Calculated properties

cristobalite-like germanium diselenide [No. 122], Cu at the Ge position by r²SCAN+rVV10 with HSE06 band edges (remark: less sure for a partly filled d or f shell; a charge may not be stable; this method missed its lab check) -> (0/2+) level relative to the valence band maximum 0.25 eV, (0/2+) level's depth below the conduction band minimum 2.13 eV
GaN (gallium nitride), Mn–Ca complex (Mn_{Ga}–Ca_{Ga}), charge 0, spin 3/2, about Cs symmetry, nucleus: Ga with 4 N at 1.93 to 1.95 Å, 3.23 Å from the atom with the most spin, mean of 2 alike by HSE06 (remark: the sign means little, as η is near 1) -> ⁶⁹Ga quadrupolar coupling constant C_Q 4.22 MHz, nuclear quadrupole coupling asymmetry η 0.93
ligand exchange Sn(N(CH₃)₂)4 + BH₃ → SnH(N(CH₃)₂)3 + BH₂N(CH₃)₂ in the gas phase by PBE0-D3(BJ)//ωB97X-D3(BJ) (remark: not checked against measurements) -> enthalpic barrier at 298 K from infinitely separated reactants along the singlet reaction path -122.9 kJ mol⁻¹
monoclinic HfO₂(001) sandwiched between Ti₃AlC(001) electrodes, Hf atom (bonded to 5 O at 2.07 to 2.72 Å and 1 C at 2.20 Å; bonded to the added C; 2.7 Å into the monoclinic HfO2(001) from the electrode's outer plane) at C on O's site (1.5 Å outside the electrode's outer plane) in a stack by r²SCAN ΔSCF (remark: atoms' shifts narrowly missed their lab check; one small model of the interface; atoms move off their sites; the stack's own moments are left out; a final state screened by an electron from the metal, up to 1 eV under the poorly screened one; the oxide's binding energies are probably too high) -> Hf 4f core-level shift relative to the free HfF₄ molecule (solid BE from E_F, molecular BE from E_vac) -9.13 eV